r²SCAN gives Al-site Ir in cubic ordered Ga0.875Al0.125As [F-43m, no. 216] (ordered phase of the alloy) a distance between Ir and its nearest neighbor As in the -2 charge state of 2.39 angstrom and an iridium displacement from the lattice site in the -2 charge state of 0.13 angstrom.